Ru5Rh (space group Cm) by r2SCAN -> average volume per atom 14 Å3/atom
ZrRhSi (space group Pnma, orthorhombic) by r2SCAN -> average volume per atom 16 Å3/atom
CsAc₂PtO₅ (space group P4/mbm, tetragonal) by r2SCAN -> average volume per atom 18 Å3/atom
Cs₃Rb₂KAs₂ (space group P3m1, trigonal) by r²SCAN+rVV10 -> average volume per atom 43 Å3/atom